Simulation summary

* orthorhombic RuNbO4 (Cmmm), (0 1 0) face, slab thickness = 9.9 Å: DFT (PBEsol) DOS near EF (about ±0.2 eV) 0.728 states/eV per atom